First-principles data

formula & symmetry & theory & result \\
\hline
Sc3Bi2As & Fddd & r2SCAN+rVV10 & average QTAIM atomic volume of Sc 12.1 Å3; average QTAIM atomic volume of Bi 38.8 Å3; average QTAIM atomic volume of As 32.8 Å3 \\
K$_{2}$LiNiBr$_{6}$ & R$\bar{3}$m, #166 & r2SCAN+U+rVV10 & average QTAIM atomic volume of K 22.8 Å3; average QTAIM atomic volume of Li 3.6 Å3; average QTAIM atomic volume of Ni 10.5 Å3; average QTAIM atomic volume of Br 35.5 Å3 \\
Sr3Pt2Ga3 & Cmcm & DFT-r2SCAN & average QTAIM atomic volume of Sr 20.4 Å3; average QTAIM atomic volume of Pt 30.7 Å3; average QTAIM atomic volume of Ga 25.3 Å3 \\
Sr3Pd2Ag & Pnma & DFT-r2SCAN & average QTAIM atomic volume of Sr 22.4 Å3; average QTAIM atomic volume of Pd 39.3 Å3; average QTAIM atomic volume of Ag 28.5 Å3 \\
CaBiO3 & P21/c & DFT-r2SCAN & average QTAIM atomic volume of Ca 12.2 Å3; average QTAIM atomic volume of Bi 15.0 Å3; average QTAIM atomic volume of O 14.9 Å3 \\
SrLaI$_{2}$Br$_{2}$ & C2/c, #15 & r2SCAN+rVV10 & average QTAIM atomic volume of Sr 19.7 Å3; average QTAIM atomic volume of La 23.7 Å3; average QTAIM atomic volume of I 47.3 Å3; average QTAIM atomic volume of Br 35.6 Å3 \\
Hf4ZnGeC2 & P-6m2 & DFT-r2SCAN & average QTAIM atomic volume of Hf 13.6 Å3; average QTAIM atomic volume of Zn 23.3 Å3; average QTAIM atomic volume of Ge 23.1 Å3; average QTAIM atomic volume of C 13.9 Å3 \\
NbCoSi & P4/nmm, #129 & DFT-r2SCAN & average QTAIM atomic volume of Nb 14.4 Å3; average QTAIM atomic volume of Co 11.4 Å3; average QTAIM atomic volume of Si 14.2 Å3 \\
GeTa$_{2}$O$_{6}$ & Cc, #9 & DFT-r2SCAN & average QTAIM atomic volume of Ge 17.4 Å3; average QTAIM atomic volume of Ta 9.2 Å3; average QTAIM atomic volume of O 13.0 Å3 \\
Zr$_{5}$Si$_{3}$B & P6$_{3}$/mcm, #193 & DFT-r2SCAN & average QTAIM atomic volume of Zr 14.6 Å3; average QTAIM atomic volume of Si 23.6 Å3; average QTAIM atomic volume of B 14.3 Å3 \\
Sc$_{2}$H & Pna2$_{1}$, #33 & DFT-r2SCAN & average QTAIM atomic volume of Sc 18.4 Å3; average QTAIM atomic volume of H 9.7 Å3 \\
Nb$_{2}$Mn$_{3}$Fe & P6$_{3}$/mmc, #194 & DFT-r2SCAN & average QTAIM atomic volume of Nb 15.3 Å3; average QTAIM atomic volume of Mn 13.0 Å3; average QTAIM atomic volume of Fe 13.7 Å3 \\
BaGaF$_{5}$ & P2$_{1}$, #4 & DFT-r2SCAN & average QTAIM atomic volume of Ba 23.9 Å3; average QTAIM atomic volume of Ga 6.4 Å3; average QTAIM atomic volume of F 13.6 Å3 \\
Ca$_{4}$Zn$_{3}$Ga$_{5}$ & Pm, #6 & DFT-r2SCAN & average QTAIM atomic volume of Ca 14.4 Å3; average QTAIM atomic volume of Zn 21.7 Å3; average QTAIM atomic volume of Ga 25.2 Å3 \\
Sc$_{4}$Ta$_{2}$Al$_{3}$C$_{3}$ & C2/c, #15 & DFT-r2SCAN & average QTAIM atomic volume of Sc 10.8 Å3; average QTAIM atomic volume of Ta 16.0 Å3; average QTAIM atomic volume of Al 25.3 Å3; average QTAIM atomic volume of C 14.6 Å3 \\
Y$_{2}$In$_{3}$Ge$_{3}$ & Pmmm, #47 & DFT-r2SCAN & average QTAIM atomic volume of Y 16.1 Å3; average QTAIM atomic volume of In 24.1 Å3; average QTAIM atomic volume of Ge 24.5 Å3 \\
Ca$_{2}$Au$_{3}$Zn$_{4}$Ga & P$\bar{4}$m2, #115 & DFT-r2SCAN & average QTAIM atomic volume of Ca 14.4 Å3; average QTAIM atomic volume of Au 27.9 Å3; average QTAIM atomic volume of Zn 16.2 Å3; average QTAIM atomic volume of Ga 19.3 Å3 \\
YCoGa$_{4}$ & Pmma, #51 & DFT-r2SCAN & average QTAIM atomic volume of Y 15.8 Å3; average QTAIM atomic volume of Co 14.2 Å3; average QTAIM atomic volume of Ga 17.4 Å3 \\
Hf$_{2}$V$_{3}$W & R$\bar{3}$m, #166 & DFT-r2SCAN & average QTAIM atomic volume of Hf 15.8 Å3; average QTAIM atomic volume of V 14.7 Å3; average QTAIM atomic volume of W 24.4 Å3 \\
TiPt & P2$_{1}$/m, #11 & DFT-r2SCAN & average QTAIM atomic volume of Ti 9.7 Å3; average QTAIM atomic volume of Pt 21.4 Å3 \\
Li$_{4}$CrPaO$_{6}$ & C2, #5 & r2SCAN+U & average QTAIM atomic volume of Li 3.1 Å3; average QTAIM atomic volume of Cr 7.7 Å3; average QTAIM atomic volume of Pa 15.4 Å3; average QTAIM atomic volume of O 14.6 Å3 \\
BiZnFeO5 & P21/c & r2SCAN+U & average QTAIM atomic volume of Bi 13.6 Å3; average QTAIM atomic volume of Zn 10.7 Å3; average QTAIM atomic volume of Fe 9.2 Å3; average QTAIM atomic volume of O 15.3 Å3 \\
Zr$_{3}$Ni$_{2}$RhGa$_{3}$ & P$\bar{6}$2m, #189 & DFT-r2SCAN & average QTAIM atomic volume of Zr 14.0 Å3; average QTAIM atomic volume of Ni 17.4 Å3; average QTAIM atomic volume of Rh 19.2 Å3; average QTAIM atomic volume of Ga 16.2 Å3 \\
NiCuSi & P6$_{3}$/mmc, #194 & DFT-r2SCAN & average QTAIM atomic volume of Ni 11.6 Å3; average QTAIM atomic volume of Cu 10.3 Å3; average QTAIM atomic volume of Si 11.6 Å3 \\